Calculated properties

## amorphous indium gallium zinc oxide with an atomic ratio of In:Ga:Zn = 1:4:1, O atom (bonded to 2 Ga and 1 Zn; to 1 In and 2 Ga without the defect; 2.58 Å from the defect) at an O vacancy (charge +2; the missing O was bonded to 2 Ga and 1 Zn; nearest metals Zn at 2.0 Å, Ga at 2.3 Å, Ga at 2.6 Å, In at 3.0 Å and Ga at 3.7 Å)
DFT (r2SCAN) results
remark: not checked against measurements; a learned potential made the glass; includes a lasting rearrangement of the glass; without the cell's charged background, about 0.2 eV higher per unit of positive charge; with the core hole its sign may differ
initial-state contribution to the O 1s binding energy shift from the average over O atoms in the defect-free film: 0.34 eV
initial-state contribution to the O 1s binding energy shift, referenced to the same atom with no defect present: 0.29 eV